Task: estimate the HISS result for a defect complex of an O vacancy and 2 N substituted for 2 adjoining O in the vicinity of the a-SiO₂–a-InGaZnO₄ interface (structural model 2) (6.6 Å from interface 1 on the amorphous InGaZnO₄ side) (remark: one site in one model; a metastable level in HSE06; the same calculation in HSE06 missed its lab check).
Answer: transition level above valence band of amorphous InGaZnO4 (+1/0) 1.79 eV

Task: estimate the r2SCAN result for O_i point defect near the interface of a-Al₂O₃ on a-InGaZnO₄ (site in a-InGaZnO₄ at 0.5 Å from interface no. 1, bound to 1 O in the +2 state and to 2 Ga plus 1 Zn in the -2 state) (remark: one site in one model; the glass itself may hold the carrier; includes a wider rearrangement of the stack; the defect moves or rebonds away from this site; not converged with the cell's size; the same calculation in HSE06 missed its lab check).
Answer: transition level above valence band of amorphous InGaZnO4 (0/-2) 0.46 eV